Simulation summary

Compound & Symmetry & Case & Functional & Workfunction [eV] \\
\hline
rock-salt yttrium bismuthide & Fm$\bar{3}$m & (110) facet, film thickness 6.6 Å & PBEsol & 3.87 \\